With SevenNet-l3i5+D3(BJ) (machine-learned potential), we obtain for Li3NaC2O6 (P-3m1, No. 164) (remark: doubtful: the cell and its end members may not have kept one structure) an E_mix (ref. Na2CO3 and Li2CO3, both P63/mmc) of 42.91 meV/atom.